formula  space group  case  theory  result  experiment
cubic Zr3ScN4(100)  Pm-3m, cubic  -  DFT-r2SCAN  r²SCAN ΔE_ads(H) -0.366 eV  -
CdI2-type MnI2  -  scheme: MBD-FI, parts: layers  HSE06+MBD-FI (on r2SCAN+rVV10's structures)  exfoliation energy at the HSE06+MBD-FI level 10.6 meV/Å²  -
monoclinic Cu7Ho3Si4  C2/m, monoclinic  -  DFT-r2SCAN  cell volume per atom 15 Å^3/atom  -
LaCo3Si2  Imma  -  DFT-r2SCAN  bulk modulus B0 164 GPa  -
orthorhombic TaAlBr8  Cmcm, orthorhombic  -  an optimally tuned hybrid (PBE-based, with a spin-orbit correction)  excess of the minimum direct energy gap over Eg as predicted by the optimally tuned hybrid 0.05 eV  -
cubic BaZrO3  Pm-3m  -  DFT-r2SCAN  calculated density 6.17 g/cm³; signed distance to the hull of all other phases (positive above) -52 meV per atom; cohesive energy of the solid 6.83 eV atom⁻¹  density 6.23 g/cm³ (cubic perovskite, theoretical density)
Hf2NiGe  P21/m  (10-1) surface  DFT-r2SCAN  adsorption energy of intact CH4 (r²SCAN) -0.21 eV  -
trigonal Mg2Li(0001)  P-3m1, trigonal  slab: large  DFT-r2SCAN  r²SCAN ΔE_ads(Cl) -2.90 eV; OH adsorption energy (r2SCAN) -2.32 eV; E_ads(Cl) − E_ads(OH) (r²SCAN) -0.586 eV  -